DFT results

Compound; Space group; System; Theory; Remark; Result
bare rhodium (111) substrate; -; "band of the antisymmetric deformation of CH3 bonded to Al and Rh (mixed with the antisymmetric deformation of CH3 bonded to Al; the higher in wavenumber of 2 such; one mode per cell) at the reacting site before the step Cl* + AlMe2* → AlMe2Cl (earlier: AlMe2Cl monomer dissociates at its bond to Cl), 1.0 nm² surface cell"; PBEsol; such values missed their lab check in r2SCAN+rVV10; harmonic frequency 1374 cm⁻¹
adsorbate-free Al(111) surface; -; ordered monolayer of the thiol C2H6S (R-SH → RS* + ½ H2, R = ethyl); rev-vdW-DF2; this kind of calculation missed its lab check; SAM packing density with the lowest energy per adsorbate (3.63 vs 4.15 vs 4.84) 3.63 molecules/nm²
an N dangling bond (backed by three Ga) near the interface of HfO2 on GaN(0001); -; 1.1 Å into the GaN from interface 2, the N face, (000-1), of GaN against HfO2, total charge 0, reaction: N-H + H′2 → N-H′ + HH′; r2SCAN+rVV10; "one path at one site in one model; the path dips below its start; not checked against measurements"; reaction energy -1.01 eV
HCOOH* dissociation to COOH* + H* on PF3/Ir(111) with 2.9 PF3 species/nm²; -; supercell area of 1.03 nm²; harmonic transition-state theory on rev-vdW-DF2; "this method missed its lab check on clean surfaces' barriers; any barrier to entering the layer is left out"; log10 of the unblocked reaction probability per gas-surface encounter at 300 °C (no blocking by the layer) -2.8
a shorted capacitor of wurtzite AlN (0001) between Ti-ended TiN(111) electrodes; -; 8 cation planes thick, rock-salt TiN strained to fit the film, abrupt single-domain model, with 1 N added for each outermost cation at its top interface; LDA on r2SCAN+rVV10 geometries; "not checked against measurements; an electrode reconstructed; such voltages were far off in lab checks, mostly with the wrong sign"; built-in bias from the top-minus-bottom electron barrier difference at zero electric displacement 1.01 V
vacancy-mediated diffusion of substitutional In paired with a vacancy on the Ni sublattice along the Σ3 (112)[1-10] symmetric tilt boundary of CsCl-type NiAl; -; -; r2SCAN; not checked against measurements; segregation energy relative to the same defect in bulk NiAl (negative = favourable) -1.14 eV
bare (110) surface of rutile SnO2; -; etch step CH2F2(g) → CH2F (on 1 O and 1 Sn) + F (on 1 Sn) (CH2F2 breaking its C-F bond), cell area 1.29 nm²; RPBE//r2SCAN+rVV10; "not checked against measurements; sensitive to the slab's thickness"; "energy change on adsorption of the intact reactant (negative if bound) -0.02 eV; reaction energy from separated reactants to product -1.19 eV"
rutile titanium(IV) oxide; -; pair made of Al at the Ti position and Mg at the Ti position, charge 0, spin 1/2, about C1 symmetry, nucleus: O with 3 Ti at 1.92 to 2.03 Å, 2.98 Å from the atom with the most spin; HSE06; a lower, rearranged state exists; "¹⁷O principal hyperfine coupling constant (smallest in magnitude) 0.92 MHz; ¹⁷O principal hyperfine coupling constant (middle by magnitude) 1.05 MHz; largest-magnitude principal value of the ¹⁷O hyperfine tensor -14.0 MHz; A_iso^core(¹⁷O) 4.06 MHz"
reaction Rh(CH2CHCH2)(CO)2* → Rh(CH2CCH2)(CO)2* + H* on Si-terminated MnP-type RhSi(011) (axes b < a < c) precovered with 7.6 CH3 per nm²; -; supercell area of 1.58 nm²; harmonic transition-state theory on optB88-vdW//rev-vdW-DF2; "the same calculation in rev-vdW-DF2 missed its lab check on clean surfaces' barriers; the layer rearranges into a higher form than its reference, and a lower one may exist; the barrier may be far too high, as the path may not begin at the reactant's lowest pose; the search may have missed a lower arrangement of the layer; the barrier may be too low, as DFT didn't follow the whole path; may be too fast, as any rise to the separated fragments isn't counted"; "log10 k_fwd (s⁻¹) at 200 °C -4.4; log10 k_fwd (s⁻¹) at 300 °C -1.1; log10 k_fwd (s⁻¹) at 400 °C 1.3"
the first transition state in the aqueous cleavage of the Mo-N bond of MoO2(OH)-NHMoO2OH (a cluster model of the oxidised surface of a nitride of Mo) by HF; -; "3 further explicit waters, etchant at 1 mol/L, a path on which the metal first binds the new group; at this point: Mo-F forms and H transfer"; B3LYP-D4/C-PCM; -; "Mo–N distance to the leaving group 2.084 angstrom; magnitude of the imaginary frequency ν‡ 40 cm⁻¹; bond-forming Mo–F distance 3.160 angstrom; angle between the forming bond and the leaving-group bond 65 degrees"
wurtzite aluminium nitride; P6_3mc, no. 186; pair made of Hf at the Al position and Y at the Al position, charge 0, spin 1/2, about C1 symmetry, nucleus: N with 2 Al at 1.82 to 1.84 Å, 1 Hf at 2.02 Å and 1 Y at 2.19 Å, 2.02 Å from the atom with the most spin; HSE06; -; "isotropic part of the nitrogen-14 hyperfine tensor 1.38 MHz; ¹⁴N dipolar HFCC A_dip (A∥ = A_iso + 2A_dip) 1.89 MHz; ¹⁴N nuclear quadrupole coupling constant 0.98 MHz; electric field gradient asymmetry parameter 0.36; Voronoi spin population of the atom 0.055 electrons; atomic s spin population ρ_s (PAW sphere) 0.001 electrons"
MgZnSe2; P-4m2; B on Se's site, an ordered alloy; r2SCAN+rVV10; "the spin is unsure; this charge state isn't settled"; "on-site magnetic moment of B in the -1 charge state, integrated over the PAW sphere 0.55 μB; on-site magnetic moment of B in the -2 charge state, integrated over the PAW sphere 0.29 μB"
Hf2Si; I4/mcm; C on Si's site near Si on Hf's site; r2SCAN + defect scattering theory; not checked against measurements; "isotropic average of the dilute-limit defect resistivity per at.% 45.8 μΩ cm per at.%; a-axis residual resistivity per atomic percent in the dilute limit 57.4 μΩ cm per at.%; dilute-limit defect resistivity per at.% for current along c 22.5 μΩ cm per at.%"
H2O adsorbed on Si-terminated NbSi2(10-12) precovered with 13.7 O per nm²; -; supercell area of 1.53 nm²; RPBE//rev-vdW-DF2; "the same calculation in rev-vdW-DF2 missed its lab check on clean surfaces; the surface itself rearranges; the layer rearranges into a lower form than its reference; the layer has a lower arrangement that the search missed; may include a further rebuilding of the surface"; "adsorption energy E_ads (negative = bound) -0.53 eV; weakening of adsorption relative to the clean surface (positive if weaker) -0.43 eV"
single Al atom adsorbed on TiN(111) with a complete F overlayer at the bulk-continuation N sites; -; -; r2SCAN+rVV10; "this method missed its lab check on metal adatoms; an idealized termination; one such structure, met by chance"; E_ads relative to the isolated atom, incorporated or surface-restructured configuration -1.429 eV
single tantalum adatom on copper (110) subjected to 3% in-plane biaxial compression; -; -; transition-state theory on RPBE with r2SCAN+rVV10's prefactor; "not checked against measurements; the adatom is metastable, as it's lower once it enters or rearranges the surface; the adatom is partly embedded, or the surface buckles under it; the prefactor is assumed, and may be tenfold off"; "site-exchange rate per path with a top-layer atom, 25 °C 1.3e+09 s⁻¹; site-exchange rate per path with a top-layer atom, 100 °C 6.8e+09 s⁻¹; site-exchange rate per path with a top-layer atom, 250 °C 4.6e+10 s⁻¹; site-exchange rate per path with a top-layer atom, 400 °C 1.3e+11 s⁻¹"
H-covered InN(0001)-2×2 with N adatoms; -; "reaction AlCl3(g) + H* → AlCl2* + HCl(g) (exchange with a surface group; the molecule's Cl atom bonds to the surface group's H atom, and the rest of the molecule stays on the surface) at a surface N adatom, 1.30 nm² cell"; r2SCAN+rVV10; the saddle may be that of another motion; "d(Cl–H) at the TS (bond formed) 1.29 angstrom; d(N–H) at the TS (bond cleaved) 2.66 angstrom; d(Al–Cl) at the TS (bond cleaved) 2.53 angstrom; ν_i(TS), lower bound 99 cm⁻¹"
polar orthorhombic (Pca21) ZrO2 with Ba on 6.25% of the cation sites and compensating vacancies on 3.12% of the O sites; -; (001) film at 0% biaxial strain, one quasi-random Zr30Ba2O62 cell, uniform polarization reversal with oxygen crossing the cation planes, through Pbcm; r2SCAN+rVV10; -; "mean anion displacement relative to the cations 0.654 angstrom; effective charge per anion over the polarization reversal path -2.03 e"
Zn at the coincidence interface of Rh(111) with N-terminated TiN(111); -; substituting on the most compressed Rh site, one solute atom per 1.00 nm², matched at 16:13 surface cells, rotated by 13.9°, TiN strained by -0.4% and -0.4%; r2SCAN; "not checked against measurements; an idealized interface, with no sites tried inside the TiN"; E_seg relative to a substitutional site in bulk Rh (negative if bound) -0.28 eV
Te-doped Si3Ge (P-4m2, 0.521% of Si sites substituted, 1.9×10²⁰ cm⁻³); -; ordered alloy, neutral dopants (periodic supercell), site neighbored by 2 Si and 2 Ge, pristine r2SCAN lattice, site symmetry mm2, spin-orbit coupling excluded; TASK on r2SCAN geometries; "not checked against measurements; another form is close in energy, and other methods may prefer it; its carriers are neither clearly free nor bound"; "magnetic moment per dopant atom 0.70 μB; on-site magnetic moment of tellurium 0.02 μB; magnetic moment on the ligands of Te 0.18 μB"
gas-phase dissociative ionization e⁻ + NbCl5(NMe3) → NbCl4(NMe3) + Cl⁺ + 2 e⁻; -; -; r2SCAN-D4//ωB97X-D3(BJ); not checked against measurements; thermochemical threshold E_th(0 K) 16.00 eV
alpha-aluminum(III) oxide; R-3c, no. 167; W at the Al position, M_tot = 0 μ_B at q = +3, M_tot = 1 μ_B at q = +2; r2SCAN; "a lower state was found; such energies were too low in their lab check"; "photon energy of vertical emission on electron capture at charge +3, if radiative 4.30 eV; optical ionization energy (vertical) for electron detrapping from charge +2 6.61 eV; vertical emission energy for radiative capture of a hole by the defect in charge state +2 0.54 eV; vertical photoionization energy for hole emission from charge state +3 2.85 eV"
zinc blende AlN with As on 4.17% of the anion sites; -; stress-free, Al48N46As2 cell; r2SCAN+rVV10; -; "Bader charge of Al (average) 2.48 e; Bader charge of N (average) -2.49 e; Bader charge of As (average) -2.28 e"
adlayer of atomic Ni on Ni/Si-terminated NiSi(010) (axes b < a < c); -; supercell area of 1.16 nm²; RPBE//rev-vdW-DF2; "not checked against measurements; the surface itself rearranges; lies above a mixture of thinner and denser layers in rev-vdW-DF2; may be far too high, as forms that rebuild the surface were set aside"; E_f per adsorbate at 13.9 nm⁻² (average, referenced to bulk Ni) -0.12 eV
freestanding anatase (I41/amd) TiO2 (101) slab with 6 cation layers; -; 2×1 lateral cell (39 Å²), no adsorbates, 1 substitutional Ce at Ti sites, dopants in the subsurface cation layer; r2SCAN+rVV10; this method missed its lab check; segregation energy of Ce from the film's middle, negative if favorable -0.083 eV per Ce
GeTe; R3m; polar rhombohedral structure, in tension along [10-11], other stresses relaxed; r2SCAN; -; "ΔV/V_0 at 13.8% tensile strain 8.8 %; ΔV/V_0 at 15% tensile strain 9.9 %; ΔV/V_0 at 17.5% tensile strain 12.9 %"
cubic diamond (carbon); -; substitutional N impurity, charge state q = 0, spin S = 1/2; HSE06 (partly with r2SCAN force constants) + T-matrix; "not checked against measurements; leaves out scattering by the defect's spin or reorientation; from a small supercell, whose images affect the defect strongly"; f_res,min from the phonon scattering phase shifts, sharp or broad resonance 26 THz
Cl on O's site in amorphous InGaZnO4 (cooled at 270 K/ps); -; mean over sites; DD-PBE0 + transition-state theory with r2SCAN prefactors; "a learned potential made the glass; not checked against measurements; a lower hop is often missed; one hop doesn't show how mobile it is"; "log10 of the lowest-barrier Cl jump rate, s⁻¹, charge state +1, T = 100 °C -11.3; log10 of the lowest-barrier Cl jump rate, s⁻¹, charge state +1, T = 250 °C -4.2; log10 of the lowest-barrier Cl jump rate, s⁻¹, charge state +1, T = 400 °C -0.3"
rocksalt MgO/BeO (111) superlattice; -; P21/m symmetry, alternating blocks of 4 and 2 cation planes, mechanically free; PBEsol; not checked against measurements; "lowest non-acoustic phonon frequency at the gamma point (48-atom cell, LO-TO splitting omitted) 114 cm⁻¹; highest Γ-point optical phonon frequency (48-atom cell, without LO-TO splitting) 1041 cm⁻¹"
the reaction CHCHNH* → CHCHN* + H* on Co/Si-terminated CoSi2(110); -; -; rev-vdW-DF2; this method missed its lab check; barrier height from the adsorbed reactant to the transition state 1.43 eV
(CH3)3CNH2 adsorbed on Mo(110) with an F precoverage of 10.7 nm⁻²; -; supercell area of 1.12 nm²; rev-vdW-DF2; "this method missed its lab check on clean surfaces; the layer rearranges into a higher form than its reference, and a lower one may exist; the layer has a lower arrangement that the search missed"; "adsorption energy E_ads (negative = bound) -1.56 eV; weakening of adsorption relative to the clean surface (positive if weaker) -0.22 eV"
Hf0.5Zr0.5O2:(Y,Ta) in the polar Pca2₁ phase, on 6.25% and 6.25% of cation sites respectively; -; biaxially strained (+2%) (001) film, single Hf14Zr14Y2Ta2O64 SQS, coherent polarization reversal by exchange of the polar and nonpolar spacer layers; LDA; not checked against measurements; "polarization reversal barrier 22.3 meV per formula unit; energy difference between the reversed and initial states at fixed dopant positions -2.4 meV per formula unit; c-axis spontaneous polarization, half the polarization change on switching 49.8 μC/cm²"